- AlN (aluminum nitride), nearest-neighbor Zr(Al)–S(N) pair, charge -1, spin 1/2, about C1 symmetry, nucleus: Al with 4 N at 1.82 to 1.91 Å, 3.12 Å from the atom with the most spin: HSE06 hybrid DFT (remark: the ground state is unsure; the isotropic part lacks core polarization) a_iso(²⁷Al) 7.81 MHz, ²⁷Al dipolar hyperfine coupling b (A∥ = a_iso + 2b) 1.03 MHz
- α-alumina, nearest-neighbor V(O)–Hf(Al) pair, charge -2, spin 1/2, about C1 symmetry, nucleus: Al with 3 O at 1.92 to 2.08 Å, 2.63 Å from the atom with the most spin: r2SCAN on HSE06 geometries (remark: the isotropic part lacks core polarization) a_iso(²⁷Al) 274 MHz, ²⁷Al dipolar hyperfine coupling b (A∥ = a_iso + 2b) 17.6 MHz